DFT results

Formula & Space group & Functional & Electric field gradient V_zz at Zn [×10²¹ V/m²] & (V_xx − V_yy)/V_zz at the Zn site & Magnitude of the Zn quadrupole coupling constant [MHz] & Maximum zinc nuclear quadrupole resonance (NQR) frequency [MHz] & Electric field gradient V_zz at As [×10²¹ V/m²] & (V_xx − V_yy)/V_zz at the As site \\
\hline
AsNi8Zn2 & Immm & r2SCAN & -0.81 & 0.58 & 2.38 & 0.675 & 10.5 & 0.01 \\